Al2SiO5/GaN(0001), N atom (bonded to 1 Ge at 1.92 Å and 3 Ga at 1.96 to 2.02 Å; bonded to the added Ge; 1.5 Å into the GaN from the interface at the Ga face (0001) of GaN) at a Ga dangling bond (backed by three N) with Ge in place of the Ga (charge +1; spin moment 1 μB; 0.9 Å into the GaN from the interface at the Ga face (0001) of GaN) in a stack / PBEsol ΔSCF on HSE06 geometries (remark: atoms' shifts narrowly missed their lab check; one small model of the interface) / initial-state part of the N 1s shift (relative to the mean line inside the GaN without the defect): 1.04 eV / final-state (screening) part of the N 1s shift (relative to the mean line inside the GaN without the defect): -0.12 eV
hydroxylated α-Al2O3(0001) surface with 15.3 bridging OH groups per nm², N atom (in NH; bonded to H, and to O of the surface; donating an H bond to O) of reacted atomic N (turned into NH (with H from the slab, on O)), θ = 0.73 nm⁻² / r2SCAN ΔSCF on r2SCAN+rVV10 geometries (remark: not checked against measurements; other products may be lower; about the mean of a spin-split line) / initial-state part of the N 1s shift (relative to N bonded to 3 H in gaseous NH3): 0.75 eV